Sc2CoAl4Ge2 (I4/mmm), (100) surface, 8.0 Å film
functional: r²SCAN
mean distance to the nearest neighbour: 2.530 Å
distance between the film's outermost nuclei: 6.322 Å
shortest distance between two atoms: 2.327 Å

Ni₂HfSi₂ (I4/mmm, #139)
functional: LDA
density of states within about 0.4 eV of the Fermi level: 0.555 states/eV per atom

cobalt(II) tellurite (Pnma, #62)
functional: HSE06
remark: not the ground state
bulk modulus: 93 GPa

D019 WIr3 (P63/mmc), V substituting for W, 1 in 6
functional: r²SCAN
density of states within about 0.4 eV of the Fermi level: 0.517 states/eV per atom

Ga₂CuNiIr₄ (P4/mmm, #123), neutral Cu vacancy, periodic cell with 32 atoms
functional: r²SCAN
density of states within about 0.4 eV of the Fermi level: 0.639 states/eV per atom
spin polarisation near the Fermi level: -11.76 %
net spin moment of the cell: 8.509 μB
largest spin moment on one atom: 1.133 μB

In3GaAl2N3AsP2 (P1)
functional: r²SCAN
energy of formation: -0.3 eV per atom

Al₂TiCl₈ (C2/c, #15)
functional: r²SCAN+D3(BJ)
largest spin moment on one atom: 1.641 μB

Ta3Mo5 (Im-3m), neutral H interstitial, 32-atom cell, Ta-rich
functional: r²SCAN+D3(BJ)+SOC
defect formation energy: 0.0 eV

scheelite lutetium vanadate, Ag dopant on a Lu site, 1-in-8 replacement
functional: HISS
computed widest gap near the Fermi level: 2.420 eV
computed gap between filled and empty levels: 2.285 eV
experiment: undoped LuVO4 (I41/amd): band gap = 3.8 eV (single crystal)

Zn2SiO5 (Cm), Al substituting for Zn, 1 in 8
functional: GGA-PBEsol
net spin moment of the cell: 1 μB
largest spin moment on one atom: 0.457 μB

(110) Hf₂CN surface (P4/nmm, #129), 4.6 Å thick
functional: HSE06
remark: doubtful: it includes the strain energy of another functional's geometry
surface energy: 1.9 J/m²

GaNiRhMn (F4̄3m, #216), neutral Mn vacancy, pure-element reservoirs, 32-atom supercell
functional: r²SCAN
defect formation energy: 1.8 eV

(100) PtRhW surface (Imm2, #44), 5.5 Å thick
functional: r²SCAN+SOC
work function: 4.7 eV

(112̄0) AgBr₃ surface (R3̄m, #166), 12.5 Å thick
functional: revTPSS
electron affinity: 5.6 eV

dinickel boride (Fm3̄m, #225)
functional: WC
computed band gap: 0.0 eV
experiment: Ni2B (I4/mcm): band gap = 0 eV (metallic, no gap)

(110) AgBSe₂ surface (I4̄2d, #122), 8.0 Å thick
functional: TM
electron affinity: 3.6 eV